amorphous Al2O3 with 7.2 OH per nm², reaction SiPh(OMe)3 → SiPh(OMe)2* + OMe* (with one of the surface's OH pulled off it and onto the Si, so that the unit has no bond to the surface; SiPh(OMe)3 = trimethoxy(phenyl)silane), 2.22 nm² cell; r²SCAN+rVV10 (remark: one patch of a glass that a learned potential made; the slab has a lower form); d_TS(Si–O) of the bond formed in the reaction 1.69 Å; d_TS(O–Al) of the bond formed in the reaction 1.80 Å; Si–O separation at the saddle point for the bond that breaks 2.34 Å; lower limit of the transition-state imaginary frequency 54 cm⁻¹